DFT results

- CuAl2 (space group I4/mcm), Cr migration by the vacancy mechanism, on Al's site, paired with a vacancy of Al, rich limits set by the pure elements or spontaneous vacancies, ignoring other compounds: r2SCAN (remark: this method missed its lab check; an upper bound; diffusion in real samples may be far faster) Ea for diffusion, equilibrium cv, Cu-rich 1.70 eV, Ea for diffusion, equilibrium cv, Al-rich 1.94 eV
- Ir(111), with a quarter layer of O in fcc hollows (2×2), surface Ir atom (bonded to 9 Ir, and to C of the adsorbate; 1.2 Å below the adsorbate-free surface's top heavy atom; one of 2 alike) beside reacted Mo(CO)6 (split into C5MoO5 (on Ir and O) and CO (on Ir)), coverage 0.98 per nm²: r²SCAN+rVV10 (remark: other products may be lower) minimum Ir–Ir bond length 2.67 Å, longest Ir–Ir bond length 2.75 Å, Ir–C bond length to the adsorbate 2.00 Å
- zincblende GeSi, interstitial oxygen (O(i)), ordered host, defect in charge state 0: HSE06 (partly with r²SCAN force constants) + T-matrix and Boltzmann transport (remark: the same calculation in r2SCAN missed its lab check; from a small supercell, whose images affect the defect strongly; the real, disordered material conducts heat much less well; rough, as an atom is too loosely held to be harmonic) concentration of defects at which the phonon thermal conductivity at 300 K falls by 10% 6.1e+18 per cm³, concentration of defects at which the phonon thermal conductivity at 300 K falls by 50% 1e+20 per cm³
- rebonded SB step model of otherwise clean Si(001)-(2 × 1), reaction CH3* + H* → CH4(g) (recombinative desorption) at two neighbouring rebonded atoms at a step's foot (Si-CH3 and Si-H), surface cell area 4.73 nm²: HSE06-D3(BJ)//r²SCAN+rVV10 (remark: not checked against measurements; other bonds change too; the steps were kept buckled, though a level form with spins is lower in some methods) desorption energy of the gaseous product 0.22 eV
- electron-induced loss of a singly charged hydrogen cation from gas-phase RhH2F leaving neutral RhHF and 2 free electrons: ωB97M-V//ωB97X-D3(BJ) (remark: not checked against measurements; a species has a lower, rearranged form) thermodynamic threshold energy at 0 K 16.14 eV
- atomic H adsorbed on Cu(100), with half a layer of Cl in fourfold hollows (c(2×2)), surface coverage 0.99 /nm²: vdW-DF2 min. d(H–Cu), adsorbate H to surface Cu 1.85 Å
- surface-hydroxylated m-HfO2(001) (7.6 OH_br/nm²), surface O atom (bonded to H and 2 Hf, and to Hf of the adsorbate; 0.3 Å above the adsorbate-free surface's top heavy atom) beside reacted Hf(NMe2)4 (turned into C8H25HfN4 (with H from the slab, on Hf and O)), at a coverage of 0.95/nm²: r²SCAN+rVV10 (remark: other products may be lower) length of the O–H bond 0.97 Å, shortest O–Hf bond 2.23 Å, longest O–Hf bond length 2.41 Å, O–Hf bond length to the adsorbate 2.32 Å
- baddeleyite (zirconium oxide), magnesium atom occupying a zirconium lattice site (Mg(Zr)), q = -2, w/o free-carrier scattering, directional avg.: r²SCAN + T-matrix and Boltzmann transport (remark: this method missed its lab check on dopants that give free carriers; the defect's scattering is probably a little low; the host's anharmonic force constants fit less well than usual) phonon thermal conductivity at 300 K and a defect density of 1 × 10¹⁷ cm⁻³ 10.8 W/(m K), lattice thermal conductivity at 300 K for a defect concentration of 1 × 10¹⁸ cm⁻³ 10.8 W/(m K), lattice thermal conductivity κl (300 K, 1e19 defects/cm³) 10.6 W/(m K), κL at 300 K with 1 × 10²⁰ defects/cm³ 9.23 W/(m K), κph (T = 300 K, n_def = 1 × 10²¹ cm⁻³) 5.33 W/(m K)
- InGaZnO4 (space group P2/m), S on O's site, Ga and Zn ordered in rows, charge +1, spin 1/2, on the O site with 2 Ga and 2 Zn at a mean 2.03 Å, about Cs symmetry, nucleus: Ga with 3 O at 1.82 to 1.89 Å and 1 S at 2.25 Å, 2.25 Å from the atom with the most spin, mean of 2 alike: r²SCAN on HSE06 geometries (remark: this charge is never the stable one; the sign means little, as η is near 1) ⁶⁹Ga quadrupole coupling constant -26.7 MHz
- SiC (space group F-43m), V on Si's site at the intrinsic stacking fault on (111), charge +1: HSE06 on r²SCAN geometries (VASP) (remark: not checked against measurements; uncertain by about 0.01 eV from the potential step across the fault) dopant segregation energy at the site closest to the fault plane, taken from the side of the polar fault with the lower dopant energy, negative values meaning segregation is favored 0.136 eV, dopant segregation energy at the most favorable site near the fault, taken from the side of the polar fault with the lower dopant energy, negative values meaning segregation is favored 0.037 eV
- CHOH/ε-TaN(10-11) (N-terminated surface): rev-vdW-DF2 (remark: some starts fell apart, so it may be short-lived) minimum bond length from adsorbed-species carbon to surface tantalum 2.24 Å, minimum bond length from adsorbed-species oxygen to surface tantalum 2.15 Å, length of the C–H bond in the adsorbed state 1.10 Å, length of the C–O bond in the adsorbed state 1.54 Å, length of the O–H bond in the adsorbed state 0.98 Å
- the reaction Ni(iPr-dad)2* → Ni(CH3CH(CH3)NCHCHNC(CH3)CH3)(iPr-dad)* + H* on Ni/Si-terminated NiSi(111) precovered with 13.0 Si per nm², 1.54 nm² cell, iPr-dad: 1,4-diisopropyl-1,4-diazabutadiene: rev-vdW-DF2 (remark: this method missed its lab check on clean surfaces' barriers; the search may have missed a lower arrangement of the layer) forward activation barrier from the adsorbed reactant 0.58 eV, ETS relative to the gas-phase reactant -0.63 eV
- SiO2(101) (α-cristobalite, single SiOH: 4.9 nm⁻²), surface O atom (bonded to Si, and to Hf of the adsorbate; 0.3 Å below the adsorbate-free surface's top heavy atom) beside the adsorbed product of the step O-Hf(OMe)3* → O-HfH(OMe)2* + H2C=O (earlier: Hf(OMe)4 monomer binds at O-H and loses OMe as MeOH), at a coverage of 0.61/nm²: HSE06 ΔSCF on r²SCAN+rVV10 geometries (remark: its lab check passed, but had no case like this; the product may have lower forms) EB(O 1s) (adsorbate-free surface E_vac = 0, calibrated to one experimental line) 537.14 eV, ΔBE(O 1s) vs. the substrate peak -0.81 eV
- a shorted capacitor of polar (Pca21) ZrO2 (001) between NiAl(110) electrodes, 8 cation planes thick, CsCl-type NiAl strained to fit the film, abrupt single-domain model, polarization counted from cubic fluorite: LDA on r²SCAN+rVV10 geometries (remark: the same calculation in HSE06 missed its lab check; the electrode is strained by up to 7.8%; an electrode reconstructed) electron SBH at the interface on the tail side of the polarization vector 1.15 eV, electron Schottky barrier height with polarization pointing toward the interface 0.82 eV, Schottky barrier for holes ΦBp (P away from the contact) 2.67 eV, p-type Schottky barrier with polarisation pointing towards the interface 3.00 eV
- decomposition of chemisorbed or physisorbed CH3CH2CH2 to surface-bound CH3CHCH2 and H on Al/Co-terminated CoAl(110): r²SCAN+rVV10//rev-vdW-DF2 (remark: not checked against measurements; the slab's lower magnetic state isn't used) energy change of the surface reaction, each species adsorbed on its own -0.88 eV
- amorphous TiO2 film surface with an areal OH density of 4.1/nm², reaction [C5H5N]H* + HfCl4 → [C5H5N]HfCl3* + HCl at a full inhibitor layer of pyridine (bound by pyridine + H* → C5H6N*; 1.4 per nm²), less one molecule per cell,, 1.46 nm² surface unit cell: ωB97M-V//r²SCAN+rVV10 (remark: not checked against measurements; one patch of a glass that a learned potential made) apparent activation energy relative to the separated reactants 0.49 eV, ΔE‡ (from the adsorbed state) 3.02 eV, reaction energy from the separated reactants to the separated products -0.27 eV
- bare C54-TiSi2(001), reaction Ru(dmpd)2 → C14H21Ru* + H* (by C-H scission; Ru(dmpd)2 = bis(2,4-dimethylpentadienyl)ruthenium), 1.57 nm² cell, gas at 10 Pa: transition-state theory on optB88-vdW//r²SCAN+rVV10 (remark: r2SCAN+rVV10 missed its lab check on sticking probabilities; a higher saddle may lie on the way; crowded by its periodic images; includes a rearrangement of the surface; other bonds change too; the adsorbed molecule has a nearly broken bond; the slab has a lower form) Arrhenius Ea of the reaction from the adsorbed state at 250 °C 1.14 eV, log10 of the first-order rate constant for reaction of the adsorbed species, in s⁻¹, at 250 °C 0.6
- single water molecule incorporated molecularly or as two hydroxyl groups in amorphous indium gallium zinc oxide (In:Ga:Zn = 1:1:2), at a site beside a void where it rests at charge 0 as two hydroxyls, with O bonded to Ga at 1.87 Å, Zn at 2.03 Å, and O bonded to Zn at 2.04 Å, Zn at 2.19 Å, In at 2.19 Å, Fermi level at the conduction band minimum, against water vapour: HSE06 (relaxed in HSE06) (remark: a learned potential made the glass; not checked against measurements, and a related check on crystals missed; without dispersion; one site in one model; includes a lasting rearrangement of the glass) E_form, charge state 0 -0.76 eV
- SiH4 adsorbed on Ge(110), with one H on each top Ge atom, coverage 0.74 per nm², intact: HSE06-D3//r²SCAN+rVV10 (remark: not checked against measurements) electronic adsorption energy ΔE_ads, exothermic negative -0.22 eV
- amorphous Al2O3 with 7.2 OH per nm², reaction MoCl5 → MoCl4* + Cl* at a full inhibitor layer of butyl(dimethylamino)dimethylsilane (bound by SiMe2(nBu)(NMe2) + H* → SiC6H15* + C2H7N; 2.7 per nm²), less one molecule per cell,, 1.11 nm² cell: r²SCAN+rVV10 (remark: an unconfirmed saddle; one patch of a glass that a learned potential made; the reference layer relaxed to a lower form; the slab has a lower form) Bader charge of the reacting Al atom at the transition state 2.59 e, Bader charge of the reacting O atom at the transition state -1.36 e, Bader charge of the reacting Mo atom at the transition state 2.10 e, Bader charge of the reacting Cl atom at the transition state -0.69 e
- clean Mo(110), tricarbonyl(trimethylenemethane)ruthenium adsorbed on a full inhibitor layer of 3-hexyne (bound by hexyne → C6H9* + ½ H2; 3.3 per nm²), less one molecule per cell,, 1.54 nm² surface unit cell: transition-state theory on rev-vdW-DF2//r²SCAN+rVV10 (remark: not checked against measurements; with estimated vibrations) Arrhenius activation energy of molecular desorption at 250 °C 1.50 eV, common logarithm of k_des in s⁻¹ for the molecularly adsorbed species leaving intact at 150 °C 2.1, common logarithm of k_des in s⁻¹ for the molecularly adsorbed species leaving intact at 250 °C 5.6, common logarithm of k_des in s⁻¹ for the molecularly adsorbed species leaving intact at 350 °C 7.9
- gas-phase ion-pair formation e⁻ + SiH2(NHtBu) → SiH2⁻ + NHtBu⁺ (rearranged) + e⁻: CCSD(T)//ωB97X-D3(BJ) (remark: not checked against measurements) thermodynamic threshold energy at 0 K 7.17 eV
- gas-phase reaction InCl2Br → InCl2 + Br: a collision-limit estimate on PBE0-D3(BJ) (remark: not checked against measurements) upper bound on log10(k∞/s⁻¹) at 200 °C -16.9, upper bound on log10(k∞/s⁻¹) at 300 °C -11.1, upper bound on log10(k∞/s⁻¹) at 400 °C -7.0
- gaseous V(OH), name: hydroxovanadium: CCSD(T)//ωB97X-D3(BJ) (remark: not checked against measurements) vertical ionization energy 6.93 eV, adiabatic ionisation energy 6.78 eV, electron affinity (vertical) 0.82 eV, EA_ad 0.86 eV, VDE (anion) 0.89 eV